## a-InGaZnO4 (low density, 5.24 g/cc), O atom (bonded to 3 In and 1 Zn; 3.85 Å from the defect) at interstitial H (charge -1; as a hydroxyl; nearest metals Ga at 2.3 Å, Zn at 2.6 Å, Ga at 2.7 Å, Ga at 3.0 Å and In at 3.6 Å)
r2SCAN meta-GGA results
remark: not checked against measurements; a learned potential made the glass; metals trap two of the electrons, and in HSE06 such forms are almost never as stable as charge +1; without the cell's charged background, about 0.2 eV higher per unit of positive charge; with the core hole its sign may differ
initial-state ΔBE(O 1s) vs. the O mean in the defect-free film: 0.10 eV
O 1s binding energy shift in the initial-state approximation, relative to the same atom without the defect: 0.16 eV